Calculated properties

formula  system  method  remark  ¹⁹⁵Pt hyperfine A-tensor eigenvalue closest to zero [MHz]  ¹⁹⁵Pt hyperfine A-tensor eigenvalue of intermediate magnitude [MHz]  ¹⁹⁵Pt principal hyperfine coupling constant (largest in magnitude) [MHz]  core-polarization contribution to the isotropic ¹⁹⁵Pt hyperfine coupling [MHz]
silicon-I  substitutional platinum neighboring substitutional tin (Pt_Si–Sn_Si), charge -1, spin 1/2, about C1 symmetry, nucleus: Pt with 3 Si at 2.31 Å and 1 Sn at 2.56 Å, part of the defect and with the most spin  HSE06 hybrid DFT  transition-metal guests' couplings missed their lab check; sensitive to the k-mesh; much of the isotropic part may be the PAW potential's error; rough, as it's sensitive to the k-mesh; the orbital term is left out, and may be large  309  -442  -615  -117